DFT results

formula & space group & system & method & remark & ΔE_rxn per atom removed (overall reaction) [eV] \\
\hline
bulk Al2O3 & R-3c & etch reaction 1/2 Al2O3(s) + 3 CH3SH(g) → Al(SCH3)3(g) + 1.5 H2O(g) & HSE06-D3(BJ)//r²SCAN+rVV10 & only r2SCAN+rVV10 has a lab check's verdict & 3.07 \\
bulk HfF4 & C2/c & etch reaction HfF4(s) + 3 H2O(g) → HfF(OH)3(g) + 3 HF(g) & rev-vdW-DF2//r²SCAN+rVV10 & only r2SCAN+rVV10 has a lab check's verdict & 3.54 \\
(001) SnF4 surface & - & reaction Sn* + 4 F* + THF(g) → Sn vacancy + SnF4(THF)(g) at a top Sn atom (originally bonded to 6 F), 1.65 nm² supercell & ωB97M-V//r²SCAN+rVV10 & not checked against measurements & 3.17 \\
fluorinated monoclinic HfO2(-111), with 18.3 F per nm² & - & reaction Hf* + 4 F* + 4 CH3SH(g) → Hf vacancy + Hf(SCH3)4(g) + 4 HF(g) at a top Hf atom (originally bonded to 6 F; already out on the surface, 6.3 Å from its lattice site), in a rebuilt form of the surface, 1.31 nm² cell & ωB97M-V//r²SCAN+rVV10 & r2SCAN+rVV10 missed its lab check on which materials etch; the surface has many rebuilt forms, and lower ones may exist; the surface is metastable, as it has a lower form & 6.30 \\
GaF3(01-12) with one added GaF3 unit & - & reaction Ga* + 3 F* + HNMe2(g) → GaF2(NMe2)(g) + HF(g) at the added Ga atom (originally bonded to 6 F), 2.01 nm² cell & r²SCAN+rVV10 & this method missed its lab check on which materials etch & 3.23 \\
bulk LaCl3 & P63/m & etch reaction LaCl3(s) + 2 PF3(g) → LaCl3(PF3)2(g) & rev-vdW-DF2//r²SCAN+rVV10 & only r2SCAN+rVV10 has a lab check's verdict & 2.55 \\
fluorinated (110) face of rutile-phase SnO2 carrying 9.3 fluorine atoms per square nanometer & - & reaction Sn* + 4 F* + 2 NH3(g) → Sn vacancy + SnF4(NH3)2(g) at a top Sn atom (originally bonded to 5 O and 1 F), 1.29 nm² supercell & r²SCAN+rVV10 & not checked against measurements; sensitive to the slab's thickness & 3.38 \\
bulk ScF3 & Pm-3m & etch reaction ScF3(s) + THF(g) → ScF3(THF)(g) & ωB97M-V//r²SCAN+rVV10 & only r2SCAN+rVV10 has a lab check's verdict & 2.27 \\
MnCl2 bulk & R-3m & etch reaction MnCl2(s) + 2 HI(g) → MnI2(g) + 2 HCl(g) & HSE06-D3(BJ)//r²SCAN+rVV10 & only r2SCAN+rVV10 has a lab check's verdict & 2.09 \\
a-SiO2, 1.4 free OH per square nanometre & - & reaction Si* + 4 CH3COOH(g) → Si vacancy holding 4 H + Si(CH3COO)4(g) at a top Si atom (originally bonded to 4 O), 1.45 nm² supercell & RPBE//r²SCAN+rVV10 & r2SCAN+rVV10 missed its lab check on which materials etch; a state may be metastable; another Si also takes a fifth neighbour, which the equation doesn't show; one patch of a glass that a learned potential made; the site is in a strained three-membered ring; the surface is metastable, as it has a lower form & -0.39 \\
ZnF2(110) & - & reaction Zn* + 2 F* + 2 H2O(g) → Zn vacancy + Zn(OH)2(g) + 2 HF(g) at a top Zn atom (originally bonded to 5 F), 1.65 nm² cell & ωB97M-V//r²SCAN+rVV10 & r2SCAN+rVV10 missed its lab check on which materials etch & 4.49 \\
ZrF4 bulk & C2/c & etch reaction ZrF4(s) + 4 CH3COOH(g) → Zr(CH3COO)4(g) + 4 HF(g) & rev-vdW-DF2//r²SCAN+rVV10 & only r2SCAN+rVV10 has a lab check's verdict & 2.55 \\
(111) CaF2 surface & - & reaction Ca* + 2 F* + C2H6(g) → Ca vacancy + CaF(C2H5)(g) + HF(g) at a top Ca atom (originally bonded to 7 F), 1.52 nm² supercell & ωB97M-V//r²SCAN+rVV10 & r2SCAN+rVV10 missed its lab check on which materials etch & 9.52 \\
bare bixbyite Y2O3(111) & - & reaction Y* + 3 HCl(g) + PEt3(g) → Y vacancy holding 3 H + YCl3(PEt3)(g) at a top Y atom (originally bonded to 5 O), 1.94 nm² cell & ωB97M-V//r²SCAN+rVV10 & not checked against measurements & -1.63 \\
α-AlF3(01-12) at its sixfold site & - & reaction Al* + 3 F* + 2 SiI4(g) → Al vacancy + AlFI2(g) + 2 SiFI3(g) at a top Al atom (originally bonded to 6 F), 1.92 nm² cell & rev-vdW-DF2//r²SCAN+rVV10 & r2SCAN+rVV10 missed its lab check on which materials etch & 4.50 \\
NiF2(110) & - & reaction Ni* + 2 F* + Ga(NMe2)3(g) → Ni vacancy + NiF(NMe2)(g) + GaF(NMe2)2(g) at a top Ni atom (originally bonded to 5 F), 1.20 nm² cell & rev-vdW-DF2//r²SCAN+rVV10 & r2SCAN+rVV10 missed its lab check on which materials etch & 3.37 \\
CdF2(111) & - & reaction Cd* + 2 F* + 2 HNMe2(g) → Cd vacancy + Cd(NMe2)2(g) + 2 HF(g) at a top Cd atom (originally bonded to 7 F), 1.50 nm² cell & r²SCAN+rVV10 & this method missed its lab check on which materials etch & 6.11 \\
clean (110) facet of rutile-structured TiO2 & - & reaction Ti* + 4 iPrOH(g) → Ti vacancy holding 4 H + Ti(OiPr)4(g) at a top Ti atom (originally bonded to 5 O), 1.15 nm² supercell & RPBE//r²SCAN+rVV10 & r2SCAN+rVV10 missed its lab check on which materials etch; sensitive to the slab's thickness & -0.26 \\
(01-12) FeF3 at the fivefold site & - & reaction Fe* + 3 F* + CH4(g) → Fe vacancy + FeF2(CH3)(g) + HF(g) at a top Fe atom (originally bonded to 5 F), 1.33 nm² supercell & ωB97M-V//r²SCAN+rVV10 & r2SCAN+rVV10 missed its lab check on which materials etch & 6.02 \\
CuBr(110) & - & reaction Cu* + Br* + 2 PMe3(g) → Cu vacancy + CuBr(PMe3)2(g) at a top Cu atom (originally bonded to 3 Br), 1.78 nm² cell & HSE06-D3(BJ)//r²SCAN+rVV10 & not checked against measurements; the whole slab distorted, so it may not be the real surface & -0.08 \\